Computed values

orthorhombic LiP₃H₂ (No. 33) / r2SCAN / ρ_calc 1.68 g cm⁻³ / E_coh 2.97 eV/atom
orthorhombic Al₂BaC₂ (No. 38) / HSE06 / calculated minimum direct band gap 1.27 eV / calculated band gap with SOC 1.27 eV
(010)-oriented monoclinic MoLaCa₂O₅N surface (No. 4) / r2SCAN / γ_surf 0.96 J m-2
tetragonal GaNaTe₂ (No. 140) / G₀W₀@r²SCAN (with r²SCAN's spin-orbit coupling added) / calculated difference between the direct and fundamental band gaps (G0W0+SOC) 0.30 eV
orthorhombic Be₂Zn₂HgS₅ (No. 36) / r²SCAN+rVV10 / calculated VBM–CBM gap 2.69 eV
Ba3V6O17(O2) (P1), gap: G0W0 / the Bethe-Salpeter equation (on r²SCAN's bands) / Bethe-Salpeter binding energy E_b of the first singlet exciton 2.075 eV / energy difference ΔE between the first non-dark singlet state and the lowest singlet state 1257 meV / singlet–triplet energy gap ΔE_ST 158.0 meV
(110)-oriented tetragonal trilithium vanadate surface (No. 121) / r²SCAN+rVV10 / γ_surf 0.99 J m-2
La3N4H3 (P2/m) / r2SCAN / net magnetic moment μ 0.00 Bohr magnetons per atom
(100)-oriented monoclinic MoBa₂O₃F₄ surface (No. 9) / r2SCAN / γ_surf 0.53 J m-2
monoclinic Al₃LaO₆ (No. 15) / HSE06 / calculated minimum direct band gap 5.79 eV / ρ_calc 4.01 g cm⁻³ / ΔE vs. competing phases 83 meV per atom
rhombohedral ZrLaN₂ (No. 166) / r2SCAN / atomic volume 14.6 Å^3/atom
CaSc7In8Te16 (C2/m) / r²SCAN+rVV10 / shear modulus μ 23 GPa / elastic modulus 59 GPa
monoclinic diindium triselenide (No. 8) / r²SCAN+rVV10 / ΔE_f -0.65 eV/atom; vs measured: In2Se3 (hexagonal): formation enthalpy = -326 kJ/mol
trigonal Bi₂Ta₂N (No. 164) / r2SCAN / ρ_calc 12.56 g cm⁻³ / ΔE vs. competing phases 312 meV per atom / E_coh 5.36 eV/atom / DOS at the Fermi level 0.35 per eV per atom
triclinic TaLu₃O₇ (No. 2) / r2SCAN / minimum site-exchange energy of two unlike atoms 0.27 eV
tetragonal PdZn₂K₂O₄ (No. 84) / r2SCAN / atomic volume 15.4 Å^3/atom